Computed values

HSE06//r²SCAN+rVV10 gives the removal of one surface atom as CF(g) on diamond(111), with one H on each top C atom, after replacing 4.6 H per nm² by F (0.88 nm² slab cell) (remark: not checked against measurements; an upper bound) a lowest-energy removal cost among the sites examined, any ligands taken off the surface of 10.07 eV.
rev-vdW-DF2//r²SCAN+rVV10 gives the removal of one surface atom as NH3(g) on restructured clean β-Si3N4(0001) after a surface uptake of 2.7 HF nm⁻² (1.50 nm² slab cell) (remark: not checked against measurements; a rebuilt layer, which a real surface needn't reach; an upper bound) a lowest-energy removal cost among the sites examined, any ligands taken off the surface of 9.39 eV.